{"formula": "ScCsS2", "sg": "P63/mmc", "xc": "LDA", "lowest zone-center optical phonon frequency (negative if imaginary) [cm-1]": 54.88}
{"formula": "InAl3N3As", "sg": "Pm", "case": "at 8 GPa", "xc": "PET-OMAD-S (machine-learned potential)", "lowest zone-center optical phonon frequency (negative if imaginary) [cm-1]": 78.30}
{"formula": "sodium zirconate", "sg": "Cmmm", "xc": "LDA", "lowest zone-center optical phonon frequency (negative if imaginary) [cm-1]": 126.6}
{"formula": "Na2AcLuSe4", "sg": "P2/m", "xc": "PBEsol", "lowest zone-center optical phonon frequency (negative if imaginary) [cm-1]": 47.09, "average ε∞": 6.036, "zero-frequency electronic refractive index (directional average)": 2.457}
{"formula": "ScAcTeO6", "sg": "P312", "case": "+1% [0001] uniaxial strain", "xc": "r2SCAN", "lowest zone-center optical phonon frequency (negative if imaginary) [cm-1]": 97.53}
{"formula": "PtZnAs", "sg": "F-43m", "xc": "PBEsol", "lowest zone-center optical phonon frequency (negative if imaginary) [cm-1]": 135.9, "electron mean free path at 300 K [nm]": 3.641}
{"formula": "CuNi2Ru", "sg": "P-6m2", "case": "+1% (11-20) biaxial strain", "xc": "PET-OMat-S (machine-learned potential)", "lowest zone-center optical phonon frequency (negative if imaginary) [cm-1]": 85.71}
{"formula": "In2Ir3CoZr2", "sg": "C222", "xc": "r2SCAN", "lowest zone-center optical phonon frequency (negative if imaginary) [cm-1]": 48.58}
{"formula": "Mo3W4Nb2", "sg": "P-3m1", "xc": "PBEsol", "lowest zone-center optical phonon frequency (negative if imaginary) [cm-1]": 119.2, "phonon contribution to the basal-plane electrical resistivity at 300 K [micro-ohm cm]": 5.079, "phonon-induced electrical resistivity in the c direction at 300 K [micro-ohm cm]": 5.006, "e-ph coupling constant": 0.230, "electron mean free path at 300 K [nm]": 19.14}
{"formula": "NiNb2", "sg": "I4/mcm", "case": "+2.4% (100) biaxial strain, out-of-plane dimension fixed", "xc": "HSE06", "lowest zone-center optical phonon frequency (negative if imaginary) [cm-1]": 10.50}
{"formula": "CdBa3O4", "sg": "Cmmm", "case": "constrained to the Ba3SrO4 lattice", "xc": "SOGGA", "lowest zone-center optical phonon frequency (negative if imaginary) [cm-1]": -124.2, "average ε∞": 5.104, "zero-frequency electronic refractive index (directional average)": 2.259}
{"formula": "TiScP2", "sg": "P4/mmm", "xc": "HSE06", "lowest zone-center optical phonon frequency (negative if imaginary) [cm-1]": 153.1}
{"formula": "chalcopyrite ZnGeSb2", "sg": "I-42d", "case": "+1.5% (001) biaxial strain", "xc": "PET-OMAD-S (machine-learned potential)", "lowest zone-center optical phonon frequency (negative if imaginary) [cm-1]": 51.44}
{"formula": "magnesium oxide", "sg": "R3m", "xc": "rigid-ion Morse (force field)", "lowest zone-center optical phonon frequency (negative if imaginary) [cm-1]": 95.74}
{"formula": "lead telluride", "sg": "P63/mmc", "case": "+1.2% (11-20) biaxial strain", "xc": "PBEsol", "lowest zone-center optical phonon frequency (negative if imaginary) [cm-1]": 19.78}
{"formula": "AlCu2Ba", "sg": "R-3m", "xc": "HSEsol", "lowest zone-center optical phonon frequency (negative if imaginary) [cm-1]": 54.24}